Relaxed structures from a DFT study of an O vacancy near the interface of Al2O3 on In-terminated InAs(001)

They can include metastable forms and reference structures, such as a clean host or a free molecule. Learned potentials proposed many of the starting structures, and made any amorphous part.

A periodic cell (Al62As40H2In48O103, charge +2), relaxed in r2SCAN:
255
Lattice="12.2171 0 0 0 12.2171 0 -0.1269 -0.2775 28.9809" pbc="T T T"
In 2.611 0.102 0.371
In 2.4 6.183 0.423
In 6.3 8.88 0.447
In 8.89 6.205 0.487
In 6.164 2.489 0.563
In 11.786 9.007 0.643
In 9.156 11.915 0.625
As 1.099 4.207 1.538
As 4.405 7.456 1.626
As 7.384 4.48 1.782
As 1.373 10.52 1.809
As 4.261 1.411 1.949
As 10.691 1.359 1.921
As 7.361 10.634 2.023
As 10.46 7.393 2.176
In 9.013 2.974 3.28
In 2.74 3.094 3.318
In 5.833 5.943 3.341
In 2.957 8.979 3.298
In 12.1 5.756 3.371
In 8.923 9.054 3.49
In 12.173 12.048 3.469
In 5.797 12.095 3.52
As 7.484 1.422 4.834
As 1.399 7.427 4.803
As 1.423 1.428 4.921
As 10.512 4.366 4.93
As 4.348 4.455 4.901
As 7.38 7.453 4.887
As 10.544 10.557 4.925
As 4.354 10.474 4.958
In 5.941 2.914 6.388
In 8.965 5.947 6.386
In 12.076 8.946 6.372
In 8.987 12.093 6.415
In 12.035 2.848 6.458
In 2.879 5.999 6.466
In 5.938 8.977 6.471
In 2.886 12.077 6.458
As 4.458 1.364 7.939
As 1.351 4.41 7.938
As 7.462 4.426 7.927
As 10.525 7.437 7.905
As 1.355 10.508 7.909
As 7.477 10.541 7.943
As 10.504 1.355 7.98
As 4.451 7.456 8.005
In 2.903 2.888 9.444
In 9.007 8.972 9.44
In 2.946 9.061 9.444
In 8.984 2.918 9.471
In 5.973 5.905 9.53
In 12.011 5.891 9.473
In 12.044 12.011 9.451
In 5.975 12.072 9.506
As 1.423 7.446 10.841
As 1.363 1.348 10.953
As 7.494 1.41 11.028
As 4.442 4.339 11.016
As 7.526 7.437 11.021
As 10.553 10.471 10.963
As 4.433 10.569 11.028
As 10.508 4.368 11.064
In 2.877 5.932 12.409
In -0.029 8.954 12.386
In 9.044 12.038 12.448
In 2.913 -0.069 12.538
In 12.05 2.789 12.544
In 5.955 8.963 12.503
In 5.953 2.863 12.631
In 9.075 5.974 12.621
As 4.323 7.464 13.946
As 7.469 10.578 13.93
As 1.377 4.398 13.976
As 10.814 7.44 13.965
As 1.368 10.553 13.962
As 10.617 1.17 14.125
As 4.444 1.308 14.206
As 7.427 4.492 14.164
In 9.227 9.149 15.19
In 8.731 2.519 15.283
In 3.175 3.234 15.44
In 2.901 9.141 15.52
In 0.009 5.89 15.617
In 5.731 5.962 15.619
H 8.283 7.686 15.734
In 11.986 11.692 15.716
In 5.895 11.793 15.71
O 7.194 1.258 15.973
O 4.706 10.033 16.177
O 11.014 9.902 16.287
O 4.023 4.921 16.477
O 6.37 7.498 16.92
O 11 5.129 16.985
O 1.423 6.639 17.065
O 1.247 0.03 17.172
O 2.358 2.631 17.274
O 8.985 2.63 17.325
O 3.75 7.627 17.271
Al 5.134 8.689 17.252
O 8.226 9.814 17.253
Al 7.958 8.054 17.544
O 1.766 9.567 17.481
Al 3.071 5.992 17.551
Al 7.283 1.307 17.732
O 11.498 1.701 17.657
O 9.772 7.761 17.661
O 6.054 0.015 17.946
Al 0.962 1.638 17.862
O 8.225 5.363 17.888
Al 9.857 6.003 17.871
Al 10.841 9.162 17.873
Al 1.438 8.013 18.195
Al 1.888 11.105 18.342
O 8.699 0.434 18.411
Al 8.297 3.749 18.478
Al 8.674 10.92 18.52
Al 10.034 1.714 18.593
O 6.781 2.799 18.615
O 5.661 9.549 18.657
O 10.433 10.606 18.812
Al 2.933 3.134 18.875
O 3.443 11.456 18.905
O 2.637 4.873 18.991
O 12.071 8.422 18.967
Al 5.11 11.184 18.967
O 5.511 5.189 19.316
O 7.555 7.749 19.289
O 1.633 2.088 19.543
O 2.412 7.358 19.509
O 10.069 5.969 19.623
O 9.32 3.046 19.761
Al 5.793 3.579 19.845
O 0.812 11.487 19.825
O 4.28 2.614 19.905
Al 6.437 6.5 19.864
O 8.045 10.258 20
Al 11.228 11.492 20.108
O 10.738 0.942 20.189
Al 6.603 9.123 20.193
O 11.646 3.4 20.474
Al 2.01 5.724 20.494
O 0.269 6.159 20.492
O 5.337 7.774 20.507
Al 11.166 5.025 20.58
Al 11.705 7.823 20.628
Al 3.624 7.873 20.667
O 5.573 10.763 20.778
Al 0.943 2.788 20.998
Al 9.143 6.605 21.017
O 9.956 8.159 21.109
Al 10.245 2.382 21.236
O 7.517 6.045 21.233
Al 1.58 -0.048 21.323
O 3.081 9.412 21.311
O 6.097 1.104 21.424
Al 4.371 1.589 21.41
O 6.644 3.61 21.384
O 3.341 0.096 21.499
Al 8.949 9.761 21.468
O 10.602 10.594 21.527
O 1.818 4.194 21.591
O 3.137 6.503 21.691
O 7.405 8.8 21.946
Al 4.112 10.719 21.938
O 10.128 5.385 22.002
O 0.387 8.292 22.032
Al 6.605 11.747 22.046
O 0.875 1.397 22.062
O 8.914 1.615 22.114
Al 7.297 2.283 22.365
O 0.892 10.955 22.399
O 8.233 11.194 22.441
Al 1.746 9.381 22.543
Al 7.033 5.059 22.631
O 3.946 2.535 22.757
O 11.064 3.021 22.932
O 5.324 5.14 23.016
Al 11.481 10.818 23.064
Al 4.071 6.384 23.176
O 5.362 11.214 23.166
Al 9.018 0.309 23.371
Al 1.67 4.485 23.377
Al 6.653 8.105 23.384
O 10.901 0.265 23.467
O 7.826 3.718 23.506
O 0.391 5.639 23.495
O 4.91 7.872 23.489
Al -0.078 1.694 23.615
Al 10.862 4.972 23.604
O 3.027 10.508 23.604
O 7.167 1.023 23.731
Al 4.499 3.765 23.774
Al 0.18 7.5 23.814
O 7.394 6.529 23.885
O 1.974 8.235 23.857
O 3.191 5.054 24.132
O 10.667 6.761 24.242
O 11.579 9.447 24.166
O 1.101 3.094 24.265
Al 4.227 11.497 24.432
O 6.735 9.182 24.869
O 8.94 11.605 24.941
O 5.533 3.095 25.033
Al 2.712 9.241 25.142
O 0.68 0.883 25.212
Al 8.342 3.637 25.161
O 10.026 4.217 25.182
O 4.512 0.774 25.269
Al 6.365 1.328 25.297
Al 7.57 10.598 25.478
Al 7.344 6.435 25.689
O 0.489 7.673 25.69
O 4.307 10.272 25.694
Al 1.275 2.456 25.896
Al 12.014 9.341 25.898
O 7.93 2.12 26.028
Al 10.433 6.978 25.951
Al 5.281 8.643 25.953
O 1.491 10.211 26.044
O 3.573 7.969 26.075
O 7.34 4.714 26.166
O 5.761 6.969 26.218
O 6.504 11.841 26.173
O 8.734 7.255 26.342
O 11.426 10.955 26.392
Al 0.726 11.81 26.416
Al 9.784 11.358 26.49
Al 5.788 3.886 26.61
Al 3.963 6.318 26.657
O 2.724 2.458 26.75
Al 10.816 4.095 26.805
Al 4.059 1.475 26.861
O 0.005 3.047 26.948
O 11.439 5.738 26.857
O 10.779 8.447 26.947
O 8.544 10.12 26.856
Al 0.735 6.674 27.1
Al 5.16 11.07 27.075
O 2.31 5.912 27.238
O 4.694 4.93 27.348
O 5.547 2.296 27.431
O 9.802 0.416 27.643
Al 8.691 1.783 27.622
O 5.667 9.481 27.579
Al 9.11 8.68 27.71
O 4.027 -0.057 27.817
O 9.848 3.073 27.875
O 0.957 0.381 27.992
H 9.346 5.357 27.969
In 11.71 1.914 28.689
O 0.77 7.362 28.717
O 7.956 7.79 28.782
O 7.692 1.158 28.915
O 9.954 9.793 28.975

A periodic cell (Al62As40H2In48O103, charge +1, net moment 1 μB), relaxed in r2SCAN:
255
Lattice="12.2171 0 0 0 12.2171 0 -0.1269 -0.2775 28.9809" pbc="T T T"
In 3.278 5.456 0.068
In 2.666 0.135 0.356
In 6.13 2.96 0.545
In 8.941 6.139 0.539
In 6.311 8.783 0.495
In 11.933 8.979 0.536
In 9.251 11.818 0.614
As 1.366 4.193 1.446
As 4.452 7.339 1.631
As 4.385 1.482 1.841
As 1.431 10.549 1.793
As 10.731 1.33 1.888
As 7.527 4.558 2.049
As 7.413 10.61 1.977
As 10.595 7.395 2.101
In 2.994 8.95 3.218
In 9.13 2.922 3.336
In 2.843 2.998 3.328
In 0.051 5.783 3.256
In 9.028 9.036 3.429
In 5.88 12.152 3.425
In 5.912 6.033 3.456
In 0.009 12.055 3.451
As 1.486 7.424 4.792
As 1.476 1.41 4.937
As 7.546 1.405 4.851
As 4.404 4.444 4.909
As 10.681 4.391 4.875
As 7.498 7.523 4.94
As 4.439 10.483 4.857
As 10.608 10.548 4.907
In 9.087 5.94 6.347
In 6.001 2.915 6.387
In 12.139 8.938 6.35
In 2.974 12.042 6.414
In 9.05 12.075 6.409
In 12.12 2.873 6.462
In 2.946 5.987 6.466
In 6.001 9.047 6.456
As 4.508 1.357 7.928
As 7.544 4.441 7.898
As 10.593 7.444 7.909
As 1.418 10.509 7.888
As 10.563 1.37 7.958
As 1.418 4.424 7.963
As 4.517 7.486 7.973
As 7.532 10.569 7.971
In 2.962 2.881 9.446
In 9.06 8.977 9.438
In 2.999 9.063 9.432
In 12.103 12.023 9.425
In 9.036 2.922 9.459
In 6.035 5.925 9.493
In 12.062 5.898 9.485
In 6.023 12.099 9.521
As 1.473 7.458 10.842
As 1.398 1.359 10.957
As 7.538 1.44 11.04
As 4.502 4.357 10.997
As 7.564 7.453 11.014
As 10.597 10.503 10.952
As 4.466 10.588 11.025
As 10.546 4.374 11.068
In 2.922 5.93 12.403
In 0.005 8.971 12.366
In 2.945 -0.056 12.545
In 5.989 8.983 12.495
In 9.085 12.063 12.459
In 12.083 2.797 12.559
In 5.991 2.893 12.644
In 9.095 5.977 12.614
As 4.349 7.485 13.926
As 10.821 7.473 13.933
As 7.479 10.618 13.926
As 1.399 4.418 13.984
As 1.392 10.559 13.96
As 10.637 1.198 14.162
As 4.455 1.349 14.212
As 7.455 4.517 14.186
In 9.214 9.156 15.174
In 8.755 2.556 15.338
In 3.175 3.255 15.484
In 2.911 9.141 15.522
In -0.011 5.925 15.589
In 5.735 5.993 15.619
H 8.282 7.695 15.712
In 11.999 11.671 15.71
In 5.895 11.834 15.717
O 7.194 1.298 15.986
O 4.707 10.069 16.152
O 11.002 9.897 16.276
O 4.014 4.971 16.478
O 10.947 5.158 16.926
O 6.363 7.553 16.894
O 1.402 6.694 17.026
O 1.189 0.071 17.2
O 3.746 7.672 17.227
Al 5.131 8.741 17.246
O 8.233 9.837 17.242
O 2.357 2.638 17.314
O 8.926 2.661 17.388
Al 3.044 6.043 17.542
O 1.759 9.62 17.489
Al 7.937 8.084 17.557
O 9.739 7.767 17.67
Al 7.26 1.347 17.752
O 11.455 1.783 17.755
O 6.02 0.056 17.932
Al 0.921 1.681 17.9
O 8.168 5.367 17.866
Al 9.805 5.999 17.852
Al 10.787 9.19 17.871
Al 1.385 8.062 18.166
O 8.662 0.459 18.433
Al 1.859 11.153 18.37
Al 8.221 3.779 18.54
Al 8.659 10.947 18.518
Al 9.982 1.751 18.675
O 6.721 2.798 18.687
O 5.619 9.602 18.661
O 10.422 10.653 18.801
Al 2.913 3.156 18.927
O 12.032 8.457 18.942
O 3.412 11.519 18.935
O 2.614 4.901 18.963
Al 5.087 11.25 18.995
O 7.502 7.765 19.276
O 5.51 5.167 19.397
O 2.386 7.381 19.443
O 1.586 2.132 19.572
O 10.008 5.922 19.603
O 9.228 3.06 19.827
Al 6.411 6.517 19.885
O 0.777 11.537 19.852
O 4.22 2.648 20.02
Al 5.77 3.56 19.969
O 8.044 10.23 19.963
Al 11.187 11.52 20.137
Al 6.573 9.167 20.196
O 10.636 0.951 20.272
Al 1.956 5.747 20.448
O 0.223 6.183 20.412
O 11.552 3.387 20.526
O 5.298 7.804 20.483
Al 11.139 5.03 20.573
Al 11.669 7.847 20.6
Al 3.585 7.913 20.606
O 5.574 10.862 20.767
Al 0.865 2.808 21.023
Al 9.136 6.594 21.019
O 9.925 8.157 21.064
O 7.506 6.056 21.234
Al 10.11 2.396 21.332
O 3.048 9.451 21.257
Al 1.536 -0.029 21.371
Al 8.924 9.763 21.448
O 6.606 3.603 21.513
O 10.598 10.568 21.528
O 3.289 0.136 21.602
Al 4.21 1.701 21.597
O 1.731 4.25 21.551
O 3.105 6.518 21.616
O 5.898 1.185 21.737
O 7.386 8.798 21.94
Al 4.117 10.736 21.894
O 10.153 5.425 22.005
O 0.357 8.304 21.988
O 0.825 1.419 22.093
O 8.794 1.648 22.26
Al 6.599 11.848 22.254
O 0.858 10.96 22.42
O 8.243 11.183 22.379
Al 1.715 9.383 22.506
Al 7.053 5.08 22.647
Al 7.145 2.335 22.692
O 3.596 2.809 22.793
O 11.021 3.031 23.002
O 5.305 5.185 23.006
Al 4.084 6.446 23.049
Al 11.45 10.791 23.084
O 5.367 11.005 23.178
Al 8.996 0.235 23.423
Al 1.719 4.476 23.36
O 4.888 7.916 23.384
Al 6.624 8.123 23.378
O 10.875 0.243 23.501
O 8.055 3.88 23.493
O 0.407 5.616 23.497
Al 10.855 4.949 23.618
O 2.986 10.447 23.597
Al 12.101 1.699 23.656
O 7.207 0.714 23.809
Al 4.613 3.761 23.778
Al 0.176 7.472 23.829
O 1.929 8.206 23.787
O 7.345 6.545 23.885
O 3.186 5.313 24.246
O 11.581 9.419 24.178
O 5.946 2.777 24.286
O 1.113 3.119 24.28
O 10.674 6.73 24.266
Al 4.233 11.351 24.428
O 8.953 11.37 24.936
O 6.668 9.034 24.969
O 4.419 0.692 25.096
Al 2.63 9.228 25.082
Al 8.368 3.63 25.177
O 0.631 0.916 25.256
Al 6.404 1.295 25.336
O 10.048 4.263 25.275
Al 7.516 10.484 25.518
Al 7.255 6.356 25.666
O 0.546 7.642 25.7
O 4.258 10.171 25.727
O 8.115 2.049 25.935
Al 1.32 2.473 25.898
Al 3.69 6.129 25.929
O 3.47 7.883 25.893
Al 11.999 9.294 25.916
Al 10.388 6.877 25.973
Al 5.169 8.499 26.014
O 1.454 10.221 26.018
O 7.198 4.618 26.136
O 5.558 6.714 26.158
O 6.443 11.735 26.188
O 8.667 7.091 26.38
Al 0.68 11.808 26.438
O 11.397 10.92 26.469
Al 9.719 11.213 26.534
Al 4.054 1.357 26.681
O 2.815 2.485 26.701
Al 5.615 3.961 26.717
O 5.612 2.184 26.821
Al 10.901 4.084 26.844
O 11.471 5.749 26.945
O 10.695 8.406 26.85
O 8.447 10.002 26.925
O 0.166 3.155 27.003
O 2.417 5.694 27.086
Al 0.838 6.633 27.127
Al 5.128 10.951 27.1
Al 8.713 1.797 27.621
O 5.562 9.329 27.623
O 9.537 0.246 27.696
Al 9.103 8.591 27.736
O 4.023 -0.091 27.752
O 10.031 2.945 27.88
O 0.993 0.421 27.991
H 9.266 5.165 28.02
O 5.005 4.296 28.34
O 0.946 7.537 28.568
In 11.933 2.082 28.816
O 7.975 7.706 28.829
O 7.566 1.56 28.88
O 10.017 9.701 28.959

A periodic cell (Al62As40H2In48O103, charge +1, net moment 1 μB), relaxed in r2SCAN:
255
Lattice="12.2171 0 0 0 12.2171 0 -0.1269 -0.2775 28.9809" pbc="T T T"
In 3.245 5.475 0.074
In 2.653 0.236 0.34
In 6.267 8.851 0.525
In 6.117 3.026 0.59
In 8.899 6.194 0.551
In 11.887 9.086 0.568
In 9.184 11.9 0.621
As 1.331 4.221 1.452
As 4.419 7.375 1.639
As 1.43 10.626 1.789
As 10.695 1.389 1.89
As 4.374 1.53 1.867
As 7.388 10.66 2.01
As 7.521 4.604 2.093
As 10.571 7.446 2.099
In 2.968 8.998 3.218
In 2.814 3.038 3.34
In 0.031 5.83 3.251
In 9.121 2.968 3.377
In 9.008 9.075 3.444
In -0.013 12.107 3.445
In 5.853 -0.023 3.455
In 5.88 6.075 3.47
As 1.471 7.461 4.795
As 1.455 1.445 4.949
As 7.535 1.438 4.874
As 10.682 4.439 4.895
As 4.384 4.476 4.924
As 4.42 10.511 4.873
As 10.601 10.586 4.91
As 7.481 7.556 4.952
In 5.987 2.949 6.401
In 9.075 5.976 6.358
In 12.129 8.972 6.355
In 2.957 12.074 6.422
In 9.043 12.103 6.422
In 12.112 2.91 6.479
In 2.931 6.023 6.475
In 5.99 9.078 6.47
As 4.505 1.375 7.937
As 7.543 4.464 7.907
As 10.592 7.471 7.919
As 1.414 10.531 7.898
As 10.562 1.394 7.971
As 1.418 4.45 7.981
As 4.514 7.508 7.986
As 7.532 10.589 7.984
In 2.998 9.087 9.44
In 12.103 12.044 9.434
In 2.965 2.899 9.456
In 9.031 2.939 9.469
In 6.038 5.946 9.501
In 12.059 5.921 9.497
In 9.062 8.997 9.452
In 6.022 12.116 9.532
As 1.479 7.477 10.85
As 1.411 1.365 10.967
As 4.522 4.361 11.003
As 7.574 7.463 11.027
As 10.606 10.517 10.964
As 4.477 10.595 11.04
As 7.547 1.446 11.053
As 10.548 4.385 11.077
In 2.946 5.946 12.388
In 0.018 8.989 12.379
In 6.003 8.989 12.51
In 9.099 12.073 12.474
In 2.957 -0.052 12.559
In 12.087 2.8 12.556
In 9.099 5.98 12.629
In 6.006 2.895 12.659
As 4.374 7.472 13.938
As 10.839 7.474 13.935
As 7.501 10.619 13.942
As 1.424 4.425 13.952
As 1.417 10.558 13.981
As 10.663 1.197 14.175
As 4.471 1.347 14.23
As 7.472 4.506 14.21
In 9.23 9.143 15.183
In 8.79 2.553 15.361
In 3.162 3.252 15.473
In 2.941 9.127 15.532
In 0.025 5.916 15.565
In 5.728 5.953 15.642
H 8.29 7.681 15.713
In 12.021 11.668 15.732
In 5.918 11.831 15.729
O 7.228 1.292 16.015
O 4.757 10.037 16.149
O 11.027 9.885 16.279
O 4.012 4.936 16.52
O 10.971 5.104 16.866
O 6.404 7.478 16.943
O 1.416 6.664 17.034
O 1.227 0.04 17.219
O 3.787 7.641 17.2
Al 5.18 8.695 17.225
O 2.306 2.629 17.284
O 8.293 9.781 17.27
O 9.002 2.622 17.411
O 1.782 9.583 17.494
Al 3.056 6.035 17.586
Al 7.983 8.027 17.578
O 9.786 7.719 17.655
Al 7.315 1.309 17.776
O 11.481 1.713 17.782
Al 9.859 5.953 17.816
Al 0.94 1.638 17.938
O 8.217 5.327 17.856
Al 10.803 9.168 17.867
O 6.088 0.006 17.957
Al 1.387 8.032 18.166
Al 1.902 11.114 18.373
O 8.706 0.425 18.471
Al 8.689 10.912 18.537
Al 8.317 3.753 18.551
O 5.717 9.539 18.63
Al 10.024 1.706 18.715
O 6.833 2.77 18.724
O 10.454 10.627 18.808
Al 2.925 3.127 18.862
O 12.048 8.432 18.948
O 3.482 11.459 18.872
O 2.631 4.86 19.002
Al 5.147 11.165 18.98
O 7.591 7.677 19.324
O 5.513 5.12 19.36
O 2.433 7.324 19.399
O 1.64 2.124 19.608
O 10.055 5.867 19.569
O 4.307 2.487 19.755
O 9.305 3.054 19.866
Al 5.761 3.507 19.884
Al 6.417 6.46 19.868
O 0.818 11.512 19.857
O 8.069 10.187 19.975
Al 11.227 11.489 20.14
Al 6.607 9.111 20.205
O 10.683 0.921 20.304
O 0.243 6.165 20.42
O 5.322 7.754 20.435
Al 1.974 5.724 20.48
O 11.651 3.368 20.589
Al 11.166 4.998 20.593
Al 11.671 7.815 20.599
Al 3.611 7.873 20.583
O 5.584 10.721 20.768
Al 9.109 6.569 20.922
O 9.926 8.119 21.034
Al 0.991 2.822 21.106
O 7.501 5.946 21.218
O 3.032 9.386 21.238
Al 4.296 1.462 21.278
Al 1.553 -0.055 21.389
Al 10.2 2.378 21.37
Al 8.963 9.715 21.45
O 3.317 -0.012 21.496
O 6.009 1.046 21.544
O 10.63 10.529 21.519
O 6.289 3.518 21.603
O 3.113 6.53 21.62
O 1.764 4.307 21.665
O 7.398 8.761 21.944
Al 4.133 10.619 21.918
O 10.134 5.431 21.979
O 0.33 8.3 21.993
O 0.87 1.4 22.131
Al 6.645 11.758 22.224
O 8.839 1.638 22.259
O 3.662 2.611 22.396
O 0.868 10.941 22.434
O 8.298 11.125 22.395
Al 1.706 9.355 22.488
Al 7.197 2.254 22.649
Al 7.047 5.242 22.769
O 11.022 3.02 23.035
Al 4.951 3.532 22.966
O 5.257 5.251 23.037
Al 4.015 6.504 23.116
Al 11.455 10.787 23.081
O 5.387 10.993 23.177
O 4.859 7.983 23.321
Al 9.019 0.209 23.432
O 8.041 3.938 23.416
Al 6.582 8.213 23.408
O 10.89 0.233 23.496
Al 1.666 4.64 23.465
O 0.292 5.683 23.524
Al 10.776 5.018 23.625
O 3.02 10.434 23.566
Al -0.097 1.71 23.67
O 7.214 0.656 23.757
O 1.867 8.253 23.827
O 7.31 6.635 23.928
Al 0.093 7.54 23.851
O 5.974 2.702 24.073
O 11.539 9.427 24.187
O 1.167 3.182 24.285
O 3.014 5.579 24.293
O 10.567 6.795 24.27
Al 4.236 11.383 24.406
O 4.363 0.739 25.045
O 6.624 9.111 24.99
O 8.952 11.397 24.966
Al 8.303 3.678 25.125
Al 2.616 9.279 25.086
O 0.62 0.98 25.266
Al 6.361 1.342 25.252
O 9.979 4.315 25.253
Al 7.486 10.555 25.533
Al 7.214 6.431 25.718
O 0.454 7.668 25.721
O 4.228 10.244 25.744
O 8.073 2.09 25.866
Al 1.299 2.547 25.912
Al 3.594 6.176 25.948
O 3.447 7.952 25.931
Al 11.968 9.345 25.931
Al 10.343 6.959 25.986
O 1.424 10.275 25.998
O 7.111 4.667 26.058
Al 5.137 8.575 26.091
O 5.563 6.829 26.232
O 6.404 11.818 26.162
O 8.628 7.15 26.426
Al 0.659 11.863 26.44
O 11.377 10.977 26.473
Al 4.022 1.445 26.622
Al 9.695 11.237 26.576
O 5.555 2.312 26.666
Al 5.512 4.085 26.719
O 2.751 2.523 26.786
Al 10.83 4.134 26.825
O 10.632 8.495 26.853
O 0.1 3.213 26.983
O 11.38 5.803 26.974
O 8.379 10.067 26.962
O 2.327 5.761 27.135
Al 5.099 11.051 27.103
Al 0.755 6.686 27.164
Al 8.645 1.843 27.568
O 4.007 0.024 27.736
O 9.496 0.306 27.696
O 5.524 9.442 27.67
Al 9.051 8.654 27.762
O 9.958 2.993 27.851
O 0.942 0.466 28.001
H 9.118 5.176 28.028
O 4.985 4.309 28.394
O 0.862 7.641 28.569
O 7.477 1.601 28.808
In 11.87 2.128 28.793
O 7.938 7.776 28.87
O 9.975 9.791 28.96
